Computed values

When a pair made of Zr incorporated on the Hf sublattice and an interstitial N atom in monoclinic HfO2 in No. 14 (charge 0, spin 1/2, about C1 symmetry, nucleus: O with 3 Hf at 2.15 to 2.24 Å and 1 Zr at 2.27 Å, 2.76 Å from the atom with the most spin) is calculated with DFT-HSE06 (remark: this charge is never the stable one), the ¹⁷O isotropic hyperfine coupling constant is -14.4 MHz, the ¹⁷O anisotropic HFCC A_aniso (A∥ = A_iso + 2A_aniso) is -4.94 MHz, the eQV_zz/h at the ¹⁷O nucleus is -0.68 MHz, the EFG asymmetry parameter η is 0.42, the atomic spin population (Voronoi partitioning) is 0.030 electrons and the l = 0 projected spin population in the atom's PAW sphere is 0.002 electrons.